- monoclinic Ba20RhRu11O48 in Pm: HSE06 theoretical VBM–CBM gap 0.55 eV
- orthorhombic RaEuTa2O7 in Immm: HSE06 theoretical VBM–CBM gap 0.44 eV
- Yb2RhRuO6 in C2/m: HSE06 theoretical VBM–CBM gap 1.46 eV
- triclinic (O2)Sb(Cl2)F6 in P-1: HSE06 theoretical VBM–CBM gap 2.09 eV